DFT results

Au5NiSb [P4/mmm] by PET-OMat-S (machine-learned potential) => lowest Γ-point phonon frequency excluding acoustic modes (imaginary reported as negative) 40.79 cm^-1
Hf5TaAlC3 [P3m1] by MACE-MPA-0 (machine-learned potential) => lowest Γ-point phonon frequency excluding acoustic modes (imaginary reported as negative) -52.17 cm^-1